First-principles data

LiNbO3-type LiTaO3, +2.25% shear strain between [0001] and [11-20] by PBEsol (remark: doubtful) => hole mass (harmonic mean over directions) 2.032 m_e
C10H6S2 [P-1, No. 2] by HSE06+D3 => calculated smallest direct gap 3.352 eV
Au2Ag3 [Immm, No. 71], +1.8% shear strain between [010] and [100] by PBEsol => density of states within about 0.2 eV of the Fermi level 0.242 states/eV per atom, energy relative to the unstrained cell 0.804 meV/atom, shear stress 0.860 GPa
ZrPtS4 [P2/m, No. 10], +0.5% uniaxial strain along [001] by r2SCAN+D3(BJ) => lattice constant a 5.767 Å, lattice constant b 3.614 Å, lattice constant c 5.956 Å, density 5.549 g/cm³, mean distance to the nearest neighbour 2.447 Å, shortest distance from Pt to its first shell of neighbours 2.417 Å
Pt5Se6Te4 [P-3m1] by EV93 => density of states within about 0.4 eV of the Fermi level 0.352 states/eV per atom
SrSbS4 [P-1, No. 2], +1.5% biaxial strain in the (001) plane by LDA => mean electron effective mass 0.51 electron masses
PtZn2Ge [P63/mmc], -3% biaxial strain in the (0001) plane by PBEsol => volume 15.0 Å³ per atom
MnBr2 [C2/m, No. 12] by r2SCAN+rVV10 => volume 26.5 Å³ per atom